When Ta3Mo2Ir (P4/mmm) is calculated with r2SCAN, the volume per atom is 16.5 Å³/atom.
When Gd4Cu2O (I4/mmm) is calculated with r2SCAN, the N(E_F) is 0.85 per eV per atom.
When InSbCl6 (P3) is calculated with r²SCAN+rVV10 shifted to the HSE06 gap, the direct absorption onset at α = 1 μm⁻¹ is 3.95 eV, the theoretical absorption edge offset above E_g is 0.28 eV, the direct absorption onset at α = 10 μm⁻¹ is 4.08 eV, the direct absorption coefficient at 589 nm is 0.00 per μm and the photovoltaic efficiency limit of a 0.5 μm film from direct optical transitions is 0.0 %.
When CrPa(PO4)2 (C2/m) is calculated with r²SCAN+U, the electron effective mass along the b axis is 30 m_e and the electron effective mass at 5° from the a axis is 41 m_e.
We ran r²SCAN+rVV10 on NaMgPSO3·9H2O (P21) and found that its average Bader charge of Na is 0.90 e, its average Bader charge of Mg is 1.78 e, its average Bader charge of H is 0.63 e, its average Bader charge of P is 3.42 e, its average Bader charge of O is -1.36 e and its average Bader charge of S is -1.06 e.
When zinc fluoborate (C2/m) is calculated with r²SCAN+rVV10, the electron effective mass m* is 0.82 m_e.
We ran HSE06 on Ag2WTe4O12 (C2/c) and found that its theoretical energy gap is 3.87 eV.
We ran r²SCAN+U on V2OF5 (P1) and found that its stiffness matrix element C11 is 119 GPa, its stiffness matrix element C12 is -3.1 GPa, its stiffness matrix element C13 is 35.6 GPa, its stiffness matrix element C22 is 146 GPa, its stiffness matrix element C23 is -38.4 GPa and its stiffness matrix element C33 is 76.8 GPa.
When NaMg2RuH7 (P63/mmc) is calculated with r²SCAN shifted to the HSE06 gap, the direct absorption onset at α = 1 μm⁻¹ is 4.80 eV, the theoretical absorption edge offset above E_g is 0.27 eV, the direct absorption onset at α = 10 μm⁻¹ is 5.83 eV, the direct absorption coefficient at 589 nm is 0.00 per μm and the photovoltaic efficiency limit of a 0.5 μm film from direct optical transitions is 0.0 %.
When Ba2AgSn3 (Fmmm) is calculated with r2SCAN, the V_zz(Ag) is 10.4 ×10²¹ V/m² and the η_Q(Ag) is 0.03.
When RbPt2O3 (R-3m) is calculated with r2SCAN, the hole effective mass in the ab plane is 1.3 m_e and the effective hole mass along the crystallographic c axis is 44 m_e.
When Ba2Ce3Se8 (C2/m) is calculated with r²SCAN+rVV10, the electron occupation of the 5p subshell per barium atom is 6.0, the centroid of the occupied Ba 5p PDOS (E_VBM = 0) is -12.14 eV, the electron occupation of the 5d subshell per cerium atom is 2.1, the electron occupation of the 4f subshell per cerium atom is 1.0, the centroid of the occupied Ce 4f PDOS (E_VBM = 0) is -0.55 eV and the electron occupation of the 4p subshell per selenium atom is 4.7.
We ran r2SCAN on RbCe2(PO4)3 (R-3c) and found that its electron occupation of the 4p subshell per rubidium atom is 6.0, its centroid of the occupied Rb 4p PDOS (E_VBM = 0) is -8.37 eV, its electron occupation of the 5d subshell per cerium atom is 1.4, its centroid of the occupied Ce 5d PDOS (E_VBM = 0) is -3.56 eV, its electron occupation of the 4f subshell per cerium atom is 0.8 and its centroid of the occupied Ce 4f PDOS (E_VBM = 0) is -1.64 eV.
When Ba2CaO3 (P-3m1) is calculated with r2SCAN, the m_e* in the ab plane is 0.50 m_e and the electron effective mass along the c axis is 0.64 m_e.
We ran r2SCAN on CsCu(SO4)2 (C2/m) and found that its volume per atom is 14.8 Å³/atom.
We ran r2SCAN on Hf4CuSi4 (C2/m) and found that its average interband ε₂ between 800 and 2500 nm is 29.
We ran r²SCAN+rVV10 on Tl2UO2F4 (C2/m) and found that its hole mass 4° off [101] is 1.2 m_e, its hole effective mass at 26° from the c axis is 2.3 m_e and its m_h* (∥ b) is 3.3 m_e.
We ran r2SCAN on Pd2Pt6Cu (P-6m2) and found that its electron occupation of the 4d subshell per palladium atom is 9.3, its centroid of the occupied Pd 4d PDOS (E_F = 0) is -2.62 eV, its electron occupation of the 5d subshell per platinum atom is 8.9, its centroid of the occupied Pt 5d PDOS (E_F = 0) is -3.28 eV, its electron occupation of the 3d subshell per copper atom is 9.8 and its centroid of the occupied Cu 3d PDOS (E_F = 0) is -2.19 eV.
We ran r²SCAN+U on CaNi2F6 (P-31m) and found that its bulk modulus B_0 is 88 GPa.
We ran r2SCAN on CrNi3As4 (P2/m) and found that its average Bader charge of Cr is 0.95 e, its average Bader charge of Ni is 0.14 e and its average Bader charge of As is -0.34 e.
When YMgAu4Al2 (R-3m) is calculated with r2SCAN, the imaginary part of the interband dielectric function at 0.5 eV is 90, the imaginary part of the interband dielectric function at 0.75 eV is 62, the imaginary part of the interband dielectric function at 1 eV is 54, the imaginary part of the interband dielectric function at 1.25 eV is 32, the imaginary part of the interband dielectric function at 1.5 eV is 19 and the imaginary part of the interband dielectric function at 2 eV is 11.
When the 119Sn Mössbauer spectrum of BaIr2Sn2 (I4/mmm) is calculated with r2SCAN, the Sn isomer shift relative to CaSnO3 or SnO2 is 1.71 mm/s, the ΔE_Q(Sn) is 0.39 mm/s, the V_zz(Sn) is -4.69 ×10²¹ V/m² and the η_Q(Sn) is 0.00.
We ran r2SCAN on ZrPo (P63/mmc) and found that its bulk modulus B_0 is 86 GPa.
We ran r2SCAN on Hf3As (C2/c) and found that its Hf–As nearest-neighbor distance is 2.71 angstrom.